First-principles data

1. N vacancy close to the GaN(1-100)/SiO2 interface, 4.4 Å deep in GaN, measured from interface 2, 4-fold coordinated by Ga: r2SCAN (remark: one site in one model; the same calculation in HSE06 missed its lab check) trap energy E_T − E_V for the +1/0 transition, with respect to the GaN valence band 2.31 eV
2. Ga vacancy near the interface of Al2O3 on GaN(0001), 6.1 Å into GaN from interface 1, Ga-polarity (0001) face of GaN touching Al2O3, 4 bonds to N: r2SCAN (remark: one site in one model; a metastable level in HSE06; the defect moves or rebonds away from this site; the same calculation in HSE06 missed its lab check) trap energy E_T − E_V for the +3/+2 transition, with respect to the GaN valence band 0.37 eV
3. interstitial H in the near-interface region of a pseudomorphic Al0.25Ga0.75N/GaN(0001) heterostructure, 2.5 Å inside GaN from interface 2, where its N face (000-1) meets Al0.25Ga0.75N, charge +1 geometry bonded to 1 N, charge -1 geometry bonded to 3 Ga: TASK (remark: one site in one model; a metastable level in HSE06; the same calculation in HSE06 missed its lab check) trap energy E_T − E_V for the 0/-1 transition, with respect to the GaN valence band 1.45 eV
4. an N vacancy near the interface of Si3N4 on the polar faces of GaN, 1.2 Å into the amorphous Si3N4 from interface 1, the Ga face, (0001), of GaN against Si3N4, at a site bonded to 1 Ga + 2 Si: HISS (remark: one site in one model; the same calculation in HSE06 missed its lab check) trap energy E_T − E_V for the +3/+1 transition, with respect to the GaN valence band 1.26 eV